Within LDA, zinc-blende beryllium selenide (space group F-43m, #216) is found to have a volume of 16.5 A^3/atom.